Calculated properties

Ir5RhSc6 in Cmmm, #65
functional: r²SCAN
imaginary part of the interband dielectric function at 0.5 eV: 95
imaginary part of the interband dielectric function at 0.75 eV: 89
imaginary part of the interband dielectric function at 1 eV: 61
imaginary part of the interband dielectric function at 1.25 eV: 39
imaginary part of the interband dielectric function at 1.5 eV: 23
imaginary part of the interband dielectric function at 2 eV: 11

RhNiAs in P4/nmm, #129
functional: r²SCAN
imaginary part of the interband dielectric function at 3 eV: 16
imaginary part of the interband dielectric function at 5 eV: 7.4

SnAlAu2La in P4/nmm, #129
functional: r²SCAN
imaginary part of the interband dielectric function at 0.5 eV: 48
imaginary part of the interband dielectric function at 0.75 eV: 33
imaginary part of the interband dielectric function at 1 eV: 22
imaginary part of the interband dielectric function at 1.25 eV: 16
imaginary part of the interband dielectric function at 1.5 eV: 18
imaginary part of the interband dielectric function at 2 eV: 16

ZnCa4Ba in P4/mmm, #123
functional: r²SCAN
imaginary part of the interband dielectric function at 0.5 eV: 53
imaginary part of the interband dielectric function at 0.75 eV: 40
imaginary part of the interband dielectric function at 1 eV: 29
imaginary part of the interband dielectric function at 1.25 eV: 20
imaginary part of the interband dielectric function at 1.5 eV: 15
imaginary part of the interband dielectric function at 2 eV: 6.6